First-principles data

pristine Ta(110), surface Ta atom (bonded to 10 Ta, and to Cl of the adsorbate; level with the adsorbate-free surface's top heavy atom; one of 2 alike) beside the adsorbed product of the step AlCl3 → AlCl2* + Cl*, coverage 0.81 per nm²
functional: RPBE ΔSCF on r2SCAN+rVV10 geometries
remark: its lab check passed, but had no case like this; the product may have lower forms
Ta 4f7/2 BE (vs. E_F, one-point calibration to experiment): 22.05 eV
Ta 4f7/2 chemical shift referenced to the substrate's own Ta 4f7/2 line: 0.49 eV

uncovered, distorted (100) face of TaN in its cubic phase, surface Ta atom (bonded to 5 N, and to N of the adsorbate; 0.6 Å below the adsorbate-free surface's top heavy atom) beside intact adsorbed HNMe2, coverage 0.65 per nm²
functional: r2SCAN ΔSCF on r2SCAN+rVV10 geometries
remark: its lab check passed, but had no case like this; the thin slab distorts; the surface is metastable, as it has a lower form; the slab is probably too thin, so it may be 0.4 eV off; its calibration, in a metal, may not carry over
Ta 4f7/2 BE (vs. E_F, one-point calibration to experiment): 23.92 eV